According to HSE, Arᵢ in ordered Mg₀.₅Zn₀.₅O in Pmc2₁, No. 26 (alloy with ordered site occupancies) (remark: the guest may have taken a host atom's site) has a nearest-neighbour distance dNN of Ar (neighbour: Mg), charge +2 of 2.57 Å.